First-principles data

1. NaCa₃Si₈ (R-3m): r²SCAN magnetization M 0.00 Bohr magnetons per atom
2. SrCoAl₄ (Cmcm): r²SCAN magnetization M 0.00 Bohr magnetons per atom
3. Li₁₂Al₁₃O₂₆ (P1): r²SCAN (remark: the magnetic order is undecided) magnetization M 0.02 Bohr magnetons per atom
4. TaWAu (P4/nmm): PBEsol magnetization M 0.00 Bohr magnetons per atom
5. Mg6MnVO8 (Fm-3m): r²SCAN+U magnetization M 0.12 Bohr magnetons per atom
6. CaLaAsTe (P4/mmm): PBEsol magnetization M 0.00 Bohr magnetons per atom
7. CsTa8Te12 (P-1): vdW-DF-cx magnetization M 0.00 Bohr magnetons per atom
8. In2S3 (Pbcn): PBEsol magnetization M 0.00 Bohr magnetons per atom
9. Cs₄Cu₂Mg₂Ga₂Se₅S₃ (C2): HSEsol magnetization M 0.00 Bohr magnetons per atom
10. UO₂(SeO₄) (P2₁/c): r²SCAN+D4 magnetization M 0.00 Bohr magnetons per atom
11. TaPt₅Al (P4/mmm): r²SCAN magnetization M 0.00 Bohr magnetons per atom
12. Na4Mg2Sn6B9N9Se16 (P3m1): r²SCAN+rVV10 magnetization M 0.00 Bohr magnetons per atom
13. CaTeO₄ (P2/c): r²SCAN magnetization M 0.00 Bohr magnetons per atom
14. Er₉Zr₂Co₂Ni₆Bi₁₁ (C2): r²SCAN+rVV10 (remark: 4f moments left out) magnetization M 0.00 Bohr magnetons per atom
15. ZrCu2Zn (Fm-3m): r²SCAN magnetization M 0.00 Bohr magnetons per atom
16. 1T-MnO₂ (P-3m1): r²SCANh magnetization M 1.00 Bohr magnetons per atom
17. V₂RuOs₂Te (I4/mmm): r²SCANh magnetization M 0.00 Bohr magnetons per atom
18. MgAl₂S₄ (R-3m): rev-vdW-DF2 magnetization M 0.00 Bohr magnetons per atom
19. zinc-blende GeSi: r²SCAN magnetization M 0.00 Bohr magnetons per atom
20. RbBe₂(BO₃)F₂ (R32): r²SCAN magnetization M 0.00 Bohr magnetons per atom
21. Li₂CaBr₄ (I4/mmm): r²SCAN+rVV10 magnetization M 0.00 Bohr magnetons per atom
22. Hf₂N₂Te (Immm): HSEsol magnetization M 0.00 Bohr magnetons per atom
23. Ba₃SiTe₃Se₂ (P42₁2): SCAN magnetization M 0.00 Bohr magnetons per atom
24. Tl2Te (P-3m1): r²SCAN+rVV10 magnetization M 0.00 Bohr magnetons per atom
25. In₃GaTe₄ (P31m): r²SCAN+rVV10 magnetization M 0.00 Bohr magnetons per atom
26. NiPt₅GaAl (P4/mmm): r²SCAN magnetization M 0.00 Bohr magnetons per atom
27. ReIr (Pmma): r²SCAN magnetization M 0.00 Bohr magnetons per atom
28. GaAlTeO6 (P42nm): r²SCAN magnetization M 0.00 Bohr magnetons per atom
29. Gd₂LuMg₂Si₃O₁₁N (I-4): r²SCAN (remark: the magnetic order is undecided) magnetization M 0.00 Bohr magnetons per atom
30. Zn₈Ga₄TaSb₃N₁₆ (P1): r²SCAN magnetization M 0.00 Bohr magnetons per atom
31. Ni₈PdPt₃Ir₄O₃₂ (Pmmm): r²SCAN magnetization M 0.01 Bohr magnetons per atom
32. Ba₄Sb₂O (Pnma): r²SCAN magnetization M 0.00 Bohr magnetons per atom